DFT results

According to HSE06 ΔSCF on r2SCAN+rVV10 geometries, a surface Al atom (bonded to 3 O, and to F of the adsorbate; 0.5 Å above the adsorbate-free surface's top heavy atom; one of 2 alike) beside reacted SiF2 (split into Si (on O) and 2 × F (on Al)) on pristine α-Al2O3(0001) (surface concentration Γ = 0.73 nm⁻²) (remark: its lab check passed, but had no case like this; its calibration, in a metal, may not carry over; other products may be lower) has a core-level Al 2p3/2 binding energy (from the vacuum level of the adsorbate-free surface, calibrated to one measured line) of 78.22 eV.
At the PBEsol ΔSCF on r2SCAN+rVV10 geometries level, a surface Al atom (bonded to 6 Ni and 3 Al, and to Cl of the adsorbate; 0.1 Å above the adsorbate-free surface's top heavy atom; one of 4 alike) beside intact adsorbed TiCl4 on bare NiAl(110) (coverage 1.08 per nm²) (remark: its lab check passed, but had no case like this; its calibration, in a metal, may not carry over) shows a core-level Al 2p3/2 binding energy (from the Fermi level, calibrated to one measured line) of 72.86 eV.
At the RPBE ΔSCF on r2SCAN+rVV10 geometries level, a surface Al atom (bonded to 6 Ru and 3 Al, and to O of the adsorbate; 0.1 Å above the adsorbate-free surface's top heavy atom) beside intact adsorbed COS on clean RuAl(110) slab (surface concentration Γ = 1.00 nm⁻²) (remark: its lab check passed, but had no case like this; its calibration, in a metal, may not carry over; at best metastable, as a reacted form is lower) shows a core-level Al 2p3/2 binding energy (from the Fermi level, calibrated to one measured line) of 72.47 eV.
At the r2SCAN ΔSCF on r2SCAN+rVV10 geometries level, an Al atom (bonded to 2 C and Cl, and to N of the surface) of intact adsorbed AlMe2Cl on AlN(0001), with NH2 on three in four of the top Al atoms and NH3 on the rest (coverage 1.00 per nm²) (remark: its lab check passed, but had no case like this; the slab has an unscreened polarization field; the slab's own field lowers the top's lines by roughly 0.55 eV against the substrate's; its calibration, in a metal, may not carry over) shows a core-level Al 2p3/2 binding energy (from the vacuum level of the adsorbate-free surface, calibrated to one measured line) of 77.09 eV.
According to RPBE ΔSCF on r2SCAN+rVV10 geometries, a surface Al atom (bonded to 9 Al, and to O of the adsorbate; 0.3 Å above the adsorbate-free surface's top heavy atom) beside intact adsorbed EtOH on bare Al(111) (coverage 0.91 per nm²) (remark: its lab check passed, but had no case like this) has a core-level Al 2p3/2 binding energy (from the Fermi level, calibrated to one measured line) of 73.21 eV and a core-level Al 2p3/2 binding-energy shift (relative to the substrate's own line) of 0.57 eV.